DFT results

Q: What does hybrid DFT (HSE06) give for an interstitial Be atom next to a Fe-for-Ga substitution (Be(i)–Fe(Ga)) in wurtzite GaN (charge +1, spin 2, about Cs symmetry, nucleus: Ga with 4 N at 1.88 to 2.02 Å and 1 Be at 2.27 Å, 3.6 Å from the atom with the most spin, mean of 2 alike) (remark: the isotropic part lacks core polarization)?
A: The ⁶⁹Ga A-tensor eigenvalue of least magnitude is 5.79 MHz, the ⁶⁹Ga A-tensor eigenvalue of intermediate magnitude is 6.40 MHz and the largest-magnitude principal value of the ⁶⁹Ga hyperfine tensor is 8.06 MHz.